DFT results

Q: What does ωB97M-V/SMD//B3LYP-D4 give for aqueous OH⁻ etching of the Si-O bond of Si(OH)3-OH (no explicit water beyond the model, etchant concentration 1 mol·L⁻¹, associative mechanism) (remark: this method missed its lab check; with so few waters the separated reactants lie too high, so the etchant seems too reactive)?
A: The E_el(reactant complex) − E_el(separated reactants) is -85.9 kJ mol⁻¹, the electronic energy change from the separated reactants to the first transition state (forming the Si-O bond) is -38.3 kJ mol⁻¹, the electronic energy ΔE of the addition intermediate referenced to the free reactants is -85.0 kJ mol⁻¹, the TS2 electronic energy (Si-O bond breaks, vs. free reactants) is -38.3 kJ mol⁻¹ and the electronic energy ΔE of the product complex referenced to the free reactants is -86.1 kJ mol⁻¹.

Task: estimate the hybrid DFT (HSE06) result for Re on Al's site in In3AlAs4 in P-43m (an ordered alloy) (remark: spin-orbit coupling matters here, and is left out; less sure for a partly filled d or f shell).
Answer: (+/0) defect level above the top of the valence band 0.54 eV and donor ionization energy (+/0) 0.50 eV

Q: What does HSE06 on r²SCAN geometries give for an O atom (bonded to 3 Ga; 3.97 Å from the defect) at two interstitial H from a split H2 (charge 0; as one H on metal and a hydroxyl; the metals nearest to either H are Ga at 1.6 Å, Ga at 2.4 Å, Ga at 2.5 Å, Zn at 2.8 Å and Ga at 3.0 Å) in Ga-Zn-O in the amorphous phase (Ga:Zn at. ratio 5:1) (remark: such values missed their lab check; a learned potential made the glass)?
A: The ¹⁷O quadrupole coupling C_Q (eQV_zz/h) is 5.43 MHz.

Q: What does DFT (r2SCAN) give for O interstitial near the Si(001) interface with HfSiO4 (0.5 Å from interface 2 into the Si, lower (001) Si face in contact with HfSiO4, 3×Si bonds for Q = +2, 2×Si bonds for Q = -2) (remark: one site in one model; one charge is only metastable; not converged with the cell's size; its depth differs with its charge; the same calculation in HSE06 missed its lab check)?
A: The thermodynamic charge-state transition energy (+2/+1) from the top of the silicon valence band is -0.02 eV, the thermodynamic charge-state transition energy (+2/0) from the top of the silicon valence band is -1.30 eV and the thermodynamic charge-state transition energy (+1/0) from the top of the silicon valence band is -2.57 eV.